First-principles data

An O atom (neighbours Zn at 1.95 Å (which has 3 O), Zn at 1.98 Å (4 O), Zn at 2.10 Å (3 O), In at 2.22 Å (6 O), Zn at 2.41 Å (4 O); 2.23 Å from the defect) at an O vacancy holding one H (charge -1; as H on metal; the missing O was bonded to 4 Zn; nearest metals Zn at 1.3 Å, Zn at 1.7 Å, Zn at 1.7 Å, Zn at 2.8 Å and In at 3.3 Å) in amorphous indium-zinc oxide (1:3 In:Zn) was studied in r2SCAN (remark: such values missed their lab check; a learned potential made the glass; it may ionize in a larger cell; metals trap two of the electrons, and in HSE06 such forms are almost never as stable as charge +1; includes a lasting rearrangement of the glass; the sign means little, as η is near 1), where its ¹⁷O quadrupole coupling C_Q (eQV_zz/h) equals -1.96 MHz and its η (EFG) equals 0.82.
Within PBE0-D3(BJ)//ωB97X-D3(BJ), TaCl₅⁻ formation from gaseous TaCl₅(C₂H₄) by electron-induced dipolar dissociation with loss of C₂H₄⁺ (remark: not checked against measurements) is found to have a thermochemical reaction threshold ΔE(0 K) of 8.02 eV.
Within HSE06 (partly with r²SCAN force constants) + T-matrix and Boltzmann transport, a carbon atom occupying a phosphorus lattice site (C_P) in zinc-blende GaP (charge state -1, free-carrier scattering neglected) (remark: the same calculation in r2SCAN missed its lab check on dopants that give free carriers; the defect's scattering is probably a little low) is found to have a k_L (300 K, defect conc. 1e17 cm⁻³) of 114 W/mK, a κ_ph (T = 300 K, n_def = 1 × 10¹⁸ cm⁻³) of 113 W/mK, a k_L (300 K, defect conc. 1e19 cm⁻³) of 109 W/mK, a phonon thermal conductivity at 300 K and a defect density of 1 × 10²⁰ cm⁻³ of 84.8 W/mK and a lattice thermal conductivity at 300 K for a defect concentration of 1 × 10²¹ cm⁻³ of 41.0 W/mK.
Within HSE06 on r²SCAN geometries, a Ga atom (bonded to 4 O; to 5 O without the defect; 2.25 Å from the defect) at an O vacancy holding one H (charge -1; as H on metal; the missing O was bonded to 4 Ga; nearest metals Ga at 1.7 Å, Ga at 2.0 Å, Ga at 2.2 Å, Ga at 2.2 Å and Ga at 3.3 Å) in amorphous indium-gallium oxide (1:2 In:Ga) (remark: such values missed their lab check; a learned potential made the glass; it may ionize in a larger cell; metals trap two of the electrons, and in HSE06 such forms are almost never as stable as charge +1) is found to have a ⁷¹Ga quadrupolar coupling constant C_Q of 19.8 MHz.